DFT results

Within GGA-PBEsol, Cd5MgS4Se2 (Cm, monoclinic) is found to have a cell volume per atom of 25.5 A^3/atom.
AgInO4Sn (I-4, tetragonal) was studied in rVV10, where its cell volume per atom equals 18.7 A^3/atom.